Calculated properties

zinc-blende CdS (F-43m) / GW (G0W0 from PBE) / computed lowest direct bandgap 1.928 eV [lab value: band gap = 2.42 eV (sphalerite, 298 K)]
potassium cadmium iodide KCdI3 (Pm-3m, No. 221), same cell size and shape as KGeI3 / DFT-r2SCAN / computed lowest direct bandgap 0.747 eV
Zn2GeHfO6 (R3, No. 146) / DFT-PBEsol / computed lowest direct bandgap 2.914 eV
silver aluminum oxide AgAlO2 (P63/mmc, No. 194), +1% biaxial strain parallel to (0001) / HSE06@PBE / computed lowest direct bandgap 4.312 eV